Simulation summary

crystal; system; functional; remark; result
a-InGaZnO₄ at a low density of 5.53 g/cm³; "Zn atom (bonded to 4 O; 3.95 Å from the defect) at interstitial H (charge +1; as a hydroxyl; nearest metals Ga at 2.3 Å, Zn at 2.3 Å, Zn at 2.7 Å, Ga at 2.8 Å and In at 3.0 Å)"; HSE06 on r²SCAN geometries; "such values missed their lab check; a learned potential made the glass"; nuclear quadrupole coupling constant C_Q of ⁶⁷Zn -20.9 MHz
the reaction CH3OH* → CH3* + OH* on Mo(110) precovered with 2.9 (CH3)3CN per nm²; 1.75 nm² cell; harmonic transition-state theory on r²SCAN+rVV10//rev-vdW-DF2; "the same calculation in rev-vdW-DF2 missed its lab check on clean surfaces' barriers; a structure isn't fully relaxed; a lower path, on which other bonds change too, may exist"; "200 °C forward rate constant, log10(k/s⁻¹) 3.0; 300 °C forward rate constant, log10(k/s⁻¹) 4.9; 400 °C forward rate constant, log10(k/s⁻¹) 6.3; log₁₀(k_−1/s⁻¹), reverse step, per site with θ = 1 for each reacting adsorbate, T = 300 °C -15.7; log10 of the reactive sticking coefficient at 300 °C, neglecting site blocking by the layer -7.0"